With DFT (LDA), we obtain for rhombohedral Bi (remark: doubtful) a DOS within ~0.2 eV of E_F of 0.074 states/eV per atom. Calculations on CoNiRuSi6 [P3m1] with DFT-r2SCAN yield a DOS within ~0.2 eV of E_F of 0.327 states/eV per atom. Calculations on AlAuI4 [R-3m] (at 1 GPa) with r2SCAN+D3(BJ) yield a DOS within ~0.2 eV of E_F of 0.768 states/eV per atom. With DFT-PBEsol, we obtain for CoNiSi4 [P4/mmm] (-2.4% uniaxial strain along [100]) a DOS within ~0.2 eV of E_F of 0.175 states/eV per atom, an E(ε) − E(0) of 5.793 meV per atom and a uniaxial normal stress (compression negative) of -5.665 GPa. With DFT-PBE, we obtain for As4Cr3Ru [P2/m] a DOS within ~0.2 eV of E_F of 0.522 states/eV per atom, a degree of spin polarisation around E_F of 41.54 % and a largest atomic spin magnetic moment of 3.149 μ_B. Calculations on PdPtCo2O4 [P2/m] with DFT-PBE (remark: doubtful) yield a DOS within ~0.2 eV of E_F of 0.192 states/eV per atom. Calculations on AuSb2Sn2 [C2/c] with DFT-PBEsol yield a DOS within ~0.2 eV of E_F of 0.411 states/eV per atom. With DFT-PBEsol, we obtain for CoCu2Ni3Sn2 [Pm] (+0.8% biaxial strain in the (010) plane) a DOS within ~0.2 eV of E_F of 0.719 states/eV per atom, a degree of spin polarisation around E_F of -12.84 %, an E(ε) − E(0) of 1.270 meV per atom and an average in-plane normal stress (+ tensile, − compressive) of 2.048 GPa. With DFT-PBE, we obtain for MoP [P-6m2] (-1% uniaxial strain along [11-20]) a DOS within ~0.2 eV of E_F of 0.376 states/eV per atom, an average electron speed at the Fermi level of 6.388 10⁵ m/s, an E(ε) − E(0) of 1.263 meV per atom and a uniaxial normal stress (compression negative) of -2.799 GPa. With DFT-r2SCAN, we obtain for Fe3Ni3Pt2 [Pmmm] a DOS within ~0.2 eV of E_F of 0.505 states/eV per atom, a degree of spin polarisation around E_F of -46.82 % and a largest atomic spin magnetic moment of 3.242 μ_B. Calculations on GaSb [I-4m2] with DFT (LDA) yield a DOS within ~0.2 eV of E_F of 0.397 states/eV per atom and an average electron speed at the Fermi level of 11.80 10⁵ m/s. With PBE+U, we obtain for YFeO3 [Pm-3m] a DOS within ~0.2 eV of E_F of 0.155 states/eV per atom, a degree of spin polarisation around E_F of -6.70 % and a largest atomic spin magnetic moment of 3.882 μ_B. With DFT-PBEsol, we obtain for RuNiAl2 [P4/mmm] (+1% biaxial strain in the (001) plane) a DOS within ~0.2 eV of E_F of 0.346 states/eV per atom, an average electron speed at the Fermi level of 5.331 10⁵ m/s, an E(ε) − E(0) of 2.369 meV per atom and an average in-plane normal stress (+ tensile, − compressive) of 3.349 GPa. With DFT-PBEsol, we obtain for CuPbTe2 [P4/mmm] (remark: doubtful) a DOS within ~0.2 eV of E_F of 0.626 states/eV per atom and an average electron speed at the Fermi level of 5.301 10⁵ m/s. With DFT (LDA), we obtain for NbReS2Se2 [P3m1] a DOS within ~0.2 eV of E_F of 0.766 states/eV per atom and a largest atomic spin magnetic moment of 0.000 μ_B. Calculations on antiperovskite CCo3Sn (+2.4% biaxial strain in the (001) plane, other dimensions held) with WC yield a DOS within ~0.2 eV of E_F of 0.790 states/eV per atom, a degree of spin polarisation around E_F of -23.45 %, a largest atomic spin magnetic moment of 0.649 μ_B, an E(ε) − E(0) of 19.37 meV per atom and an average in-plane normal stress (+ tensile, − compressive) of 11.15 GPa. Calculations on GeSi3Ti4 [Cmmm] (+3.6% shear strain between [010] and [001]) with DFT-PBEsol yield a DOS within ~0.2 eV of E_F of 0.548 states/eV per atom, an E(ε) − E(0) of -0.077 meV per atom and a shear stress of 0.058 GPa. With vdW-DF, we obtain for MoPtSe4 [Cmmm] a DOS within ~0.2 eV of E_F of 0.766 states/eV per atom, a degree of spin polarisation around E_F of -5.89 % and a largest atomic spin magnetic moment of 0.786 μ_B. Calculations on LaMg2Mn [P4/mmm] (on the lattice of LaMnAl2) with LAK yield a DOS within ~0.2 eV of E_F of 0.659 states/eV per atom, an average electron speed at the Fermi level of 4.969 10⁵ m/s, a degree of spin polarisation around E_F of -2.76 % and a largest atomic spin magnetic moment of 3.646 μ_B. Calculations on Se5Ta2 [I4/mmm] with DFT-PBE yield a DOS within ~0.2 eV of E_F of 0.512 states/eV per atom. With DFT-PBEsol, we obtain for Pd3Co2NiSi3 [Pm] (on the lattice of Pd3Pt2NiSi3) a DOS within ~0.2 eV of E_F of 0.674 states/eV per atom, a degree of spin polarisation around E_F of -38.33 % and a largest atomic spin magnetic moment of 0.933 μ_B. Calculations on CoFePtRh [Pmmm] with WC yield a DOS within ~0.2 eV of E_F of 1.194 states/eV per atom, an average electron speed at the Fermi level of 2.902 10⁵ m/s, a degree of spin polarisation around E_F of 0.59 % and a largest atomic spin magnetic moment of 2.868 μ_B. Calculations on HfTiGe2Si2 [F222] (-1.6% biaxial strain in the (010) plane) with DFT-PBE yield a DOS within ~0.2 eV of E_F of 0.341 states/eV per atom, an E(ε) − E(0) of 10.36 meV per atom and an average in-plane normal stress (+ tensile, − compressive) of -6.402 GPa. With DFT-PBEsol, we obtain for CrF5Ga [Immm] a DOS within ~0.2 eV of E_F of 0.174 states/eV per atom, a degree of spin polarisation around E_F of 100 % and a largest atomic spin magnetic moment of 3.475 μ_B. Calculations on NbO6RuSr2 [I4/m] with DFT-PBEsol yield a DOS within ~0.2 eV of E_F of 0.359 states/eV per atom, a degree of spin polarisation around E_F of -69.81 % and a largest atomic spin magnetic moment of 0.696 μ_B. Calculations on Al2Co [P-3m1] (at 4 GPa) with DFT-PBEsol yield a DOS within ~0.2 eV of E_F of 0.612 states/eV per atom, a degree of spin polarisation around E_F of -0.86 % and a largest atomic spin magnetic moment of 0.385 μ_B. With DFT-r2SCAN, we obtain for Ga3AlAsSb3 [P3m1] a DOS within ~0.2 eV of E_F of 0.026 states/eV per atom. With DFT-PBEsol, we obtain for L12 In3Sc (+2% biaxial strain in the (001) plane) a DOS within ~0.2 eV of E_F of 0.492 states/eV per atom, an average electron speed at the Fermi level of 6.023 10⁵ m/s, an E(ε) − E(0) of 6.348 meV per atom and an average in-plane normal stress (+ tensile, − compressive) of 2.289 GPa. Calculations on HfO4W [P4/mmm] (+0.75% uniaxial strain along [001]) with revPBE yield a DOS within ~0.2 eV of E_F of 0.725 states/eV per atom. Calculations on a sheet of HfS4V (-0.8% uniaxial strain in its plane, at right angles to a shortest lattice vector) with DFT (LDA) yield a DOS within ~0.2 eV of E_F of 0.563 states/eV per atom, a degree of spin polarisation around E_F of 48.19 % and a largest atomic spin magnetic moment of 0.737 μ_B. With r2SCAN+rVV10, we obtain for PdPt3Si4 [Pm] (+2% uniaxial strain along [100]) a DOS within ~0.2 eV of E_F of 0.240 states/eV per atom. Calculations on GeNiPdSi [Pmn21] with LDA (VWN) yield a DOS within ~0.2 eV of E_F of 0.280 states/eV per atom.